Crystal, Space group, Method, Result
tetragonal Y₅Ir₂Zn, I4/mcm, DFT (r2SCAN), Y–Ir nearest-neighbor distance 2.84 Å; Y–Zn nearest-neighbor distance 3.26 Å
Li2CeCuCl8, P-1, hybrid DFT (HSE06), calculated direct band gap 2.51 eV
orthorhombic C₄H₄Br₂O₂, Pbca, r²SCAN+rVV10, energy above the hull (EAH) 279 meV/atom; cohesive energy per atom 4.37 eV atom⁻¹; ρ 2.64 g/cm3
tetragonal ZnPtTaO₆, P4₂nm, DFT (r2SCAN), D(E_F) with spin-orbit interaction 0.55 per eV per atom; cohesive energy including spin-orbit coupling 5.18 eV atom⁻¹
hexagonal Ti₃C₂P, P6₃/mmc, DFT (r2SCAN), per-atom electron population of the occupied Ti(3d) states 2.8; Ti 3d-band center vs. E_F (occupied states) -2.99 eV; per-atom electron population of the occupied C(2p) states 3.4; C 2p-band center vs. E_F (occupied states) -3.27 eV; per-atom electron population of the occupied P(3p) states 3.8; P 3p-band center vs. E_F (occupied states) -3.47 eV
cubic GeF₃, Fm-3m, DFT (r2SCAN), per-atom electron population of the occupied Ge(4s) states 1.2; barycentre of the filled part of the Ge 4s band referenced to the valence band edge E_v -4.73 eV; per-atom electron population of the occupied Ge(4p) states 0.7; barycentre of the filled part of the Ge 4p band referenced to the valence band edge E_v -5.28 eV; per-atom electron population of the occupied F(2p) states 5.6; barycentre of the filled part of the F 2p band referenced to the valence band edge E_v -3.55 eV
monoclinic Tl₃ScSb₂Te₆, C2/m, r²SCAN+rVV10, mean Tl Bader volume 31.6 Å^3; mean Sc Bader volume 12.3 Å^3; mean Sb Bader volume 25.1 Å^3; mean Te Bader volume 39.2 Å^3
hexagonal BI₃, P6₃/m, r²SCAN+rVV10, per-atom electron population of the occupied B(2p) states 2.3; per-atom electron population of the occupied I(5p) states 5.0; barycentre of the filled part of the I 5p band referenced to the valence band edge E_v -1.64 eV
tetragonal Sr₂Sb, P4/nmm, r²SCAN+rVV10, net magnetization 0.00 Bohr magnetons per atom
tetragonal TlSe, I4/mcm, r²SCAN+rVV10, per-atom electron population of the occupied Tl(6s) states 1.5; barycentre of the filled part of the Tl 6s band referenced to the valence band edge E_v -5.57 eV; per-atom electron population of the occupied Tl(6p) states 1.2; per-atom electron population of the occupied Se(4p) states 4.4; barycentre of the filled part of the Se 4p band referenced to the valence band edge E_v -2.45 eV
tetragonal ZrTiCuAu, P4mm, DFT (r2SCAN), zz component of the Zr electric-field-gradient tensor in its principal axis system 2.98 ×10²¹ V/m²; Zr-site field-gradient asymmetry parameter 0.00; modulus of the zirconium nuclear quadrupole coupling e²Qq/h 12.7 MHz; highest nuclear quadrupole resonance frequency of zirconium 3.80 MHz; zz component of the Ti electric-field-gradient tensor in its principal axis system 2.11 ×10²¹ V/m²; Ti-site field-gradient asymmetry parameter 0.00
monoclinic Rb₄H₂ClF, P2/m, r²SCAN+rVV10, mean Rb Bader volume 29.8 Å^3; mean H Bader volume 21.7 Å^3; mean Cl Bader volume 36.1 Å^3; mean F Bader volume 20.9 Å^3